the transition state of the gas-phase protolysis SiH(N(CH3)2)3 + CH3SH → Si(N(CH3)2)3(SCH3) + H2 (singlet path) was studied in ωB97X-D3(BJ), where its H-H distance (forming bond) equals 0.92 Å and its H-H Mayer bond order (forming bond) equals 0.46.
Within ωB97X-D3(BJ), the transition state of the gas-phase protolysis WH2Cp2 + CH3SH → WH(CH3S)Cp2 + H2 (singlet path) is found to have a H-H distance (forming bond) of 0.80 Å and a H-H Mayer bond order (forming bond) of 0.73.